r2SCAN meta-GGA gives ScPd2In4 (space group P4/mmm) an absorption of a small sphere in water (400 to 700 nm) of 17 μm²/μm³ and an absorption of a small sphere in water (700 to 1350 nm) of 6.4 μm²/μm³.